Simulation summary

At the PBE0-D3(BJ) level, the gas-phase reaction Mo(NtBu)2H(NMe2) → Mo(NtBu)2 + HNMe2 (remark: not checked against measurements; the saddle lies below the separated products; the products need a change of spin) shows an enthalpy of activation at 298 K (one step) of 181.3 kJ/mol and an activation entropy ΔS‡ at T = 298 K and p = 1 bar for a single step of 6 J/(mol K).